## dissociative ionization of gaseous InH3(PH3) by electron impact to give InH3 + PH3⁺ + 2 e⁻
ωB97M-V//ωB97X-D3(BJ) results
remark: not checked against measurements
0 K thermochemical threshold energy: 10.20 eV

## the gas-phase dissociative electron attachment e⁻ + WOCl → WO + Cl⁻
B2GP-PLYP-D3(BJ)//ωB97X-D3(BJ) results
remark: not checked against measurements; a ground state's spin is unsure
0 K thermochemical threshold energy: 0.96 eV

## gas-phase dissociative electron attachment e⁻ + TiMeCl3 → TiMeCl2 + Cl⁻
r2SCAN-D4//ωB97X-D3(BJ) results
remark: not checked against measurements
0 K thermochemical threshold energy: 0.91 eV

## Cl atom elimination from SiHCl2I upon gas-phase electron capture to leave the SiHClI⁻ anion
CCSD(T)//ωB97X-D3(BJ) results
remark: not checked against measurements
0 K thermochemical threshold energy: 1.99 eV

## the gas-phase dissociative ionization e⁻ + CClI2 → CI2⁺ + Cl + 2 e⁻
CCSD(T)//ωB97X-D3(BJ) results
remark: not checked against measurements
0 K thermochemical threshold energy: 11.13 eV

## electron-impact ion-pair formation from gas-phase FeOBr2 giving FeBr2⁺ and O⁻
r2SCAN-D4//ωB97X-D3(BJ) results
remark: not checked against measurements
0 K thermochemical threshold energy: 11.06 eV

## electron-impact ion-pair formation from gas-phase WCl2(NH2) giving WCl(NH2)⁺ and Cl⁻
PBE0-D3(BJ)//ωB97X-D3(BJ) results
remark: not checked against measurements
0 K thermochemical threshold energy: 8.37 eV

## gas-phase dissociative electron attachment e⁻ + Htriaz → triaz⁻ + H, parent molecule: 1,3-diisopropyltriazene, triaz: the neutral radical of the 1,3-diisopropyltriazenido ligand
B2GP-PLYP-D3(BJ)//ωB97X-D3(BJ) results
remark: not checked against measurements
0 K thermochemical threshold energy: 1.94 eV

## dissociative electron attachment to gas-phase HfCl4(py) yielding Cl⁻ and HfCl3(py), py: pyridine
PBE0-D3(BJ)//ωB97X-D3(BJ) results
remark: not checked against measurements
0 K thermochemical threshold energy: 1.03 eV

## the gas-phase dissociative ionization e⁻ + MoCl4(NMe2) → MoCl3(NMe2)⁺ + Cl + 2 e⁻
PBE0-D3(BJ)//ωB97X-D3(BJ) results
remark: not checked against measurements
0 K thermochemical threshold energy: 9.77 eV

## the gas-phase dissociative electron attachment e⁻ + SF4Br → SF4 + Br⁻
r2SCAN-D4//ωB97X-D3(BJ) results
remark: not checked against measurements; a species has a lower, rearranged form; the neutral has a lower form
0 K thermochemical threshold energy: -3.64 eV

## the gas-phase dissociative electron attachment e⁻ + CHF2CHF → C2HF3 + H⁻, parent molecule: 1,2,2-trifluoroethyl radical
B2GP-PLYP-D3(BJ)//ωB97X-D3(BJ) results
remark: not checked against measurements
0 K thermochemical threshold energy: 1.33 eV

## the gas-phase dissociative electron attachment e⁻ + W(CO)4(CNMe) → W(CO)4⁻ + CNMe, CNMe: methyl isocyanide
PBE0-D3(BJ)//ωB97X-D3(BJ) results
remark: not checked against measurements
0 K thermochemical threshold energy: 0.22 eV

## the gas-phase dissociative electron attachment e⁻ + SiMe2Cl2 → SiMe2Cl + Cl⁻
PBE0-D3(BJ)//ωB97X-D3(BJ) results
remark: not checked against measurements
0 K thermochemical threshold energy: 1.31 eV

## gas-phase dissociative ionization e⁻ + ZnEt(NCO) → Zn(NCO)⁺ + C2H5 + 2 e⁻
ωB97M-V//ωB97X-D3(BJ) results
remark: not checked against measurements
0 K thermochemical threshold energy: 11.95 eV

## I atom elimination from HfCl3I upon gas-phase electron capture to leave the HfCl3⁻ anion
PBE0-D3(BJ)//ωB97X-D3(BJ) results
remark: not checked against measurements
0 K thermochemical threshold energy: 2.50 eV

## the gas-phase dissociative ionization e⁻ + Al(CH2Ph)Cl2 → Al(CH2Ph)Cl⁺ (rearranged) + Cl + 2 e⁻
B2GP-PLYP-D3(BJ)//ωB97X-D3(BJ) results
remark: not checked against measurements
0 K thermochemical threshold energy: 11.44 eV

## gas-phase dissociative ionization e⁻ + PMe2(NEt2) → PMe(NEt2) + CH3⁺ + 2 e⁻
ωB97M-V//ωB97X-D3(BJ) results
remark: not checked against measurements
0 K thermochemical threshold energy: 12.71 eV

## gas-phase dissociative ionization e⁻ + SiCl3(OtBu) → SiCl3⁺ + OtBu + 2 e⁻
ωB97M-V//ωB97X-D3(BJ) results
remark: not checked against measurements
0 K thermochemical threshold energy: 12.89 eV

## dissociative electron attachment to gas-phase Ta(SH)2 forming SH⁻ and Ta(SH)
r2SCAN-D4//ωB97X-D3(BJ) results
remark: not checked against measurements; a ground state's spin is unsure
0 K thermochemical threshold energy: 1.81 eV

## FeH2(CO)⁻ + CO channel of dissociative attachment to FeH2(CO)2 in the gas phase
CCSD(T)//ωB97X-D3(BJ) results
remark: not checked against measurements; some of this molecule's thresholds have a large triples correction; spin-contaminated
0 K thermochemical threshold energy: -0.37 eV

## gas-phase dissociative electron attachment e⁻ + GaMe2(NCO) → GaMe2⁻ + NCO
ωB97M-V//ωB97X-D3(BJ) results
remark: not checked against measurements
0 K thermochemical threshold energy: 3.69 eV

## the gas-phase dissociative ionization e⁻ + Si(OH)4 → Si(OH)3⁺ + OH + 2 e⁻
CCSD(T)//ωB97X-D3(BJ) results
remark: not checked against measurements
0 K thermochemical threshold energy: 12.63 eV

## the gas-phase dissociative ionization e⁻ + AlCl(OMe) → Al(OMe) + Cl⁺ + 2 e⁻
r2SCAN-D4//ωB97X-D3(BJ) results
remark: not checked against measurements
0 K thermochemical threshold energy: 16.29 eV